First-principles data

crystal, space group, theory, remark, mixing enthalpy with respect to P6/mmm Mn₃CdGe₂ and P6/mmm Re₃CdGe₂ [meV atom⁻¹]
Mn₃Re₃Cd₂Ge₄, "Cmmm, orthorhombic", HISS, doubtful: the cell and its end members may not have kept one structure, -52.83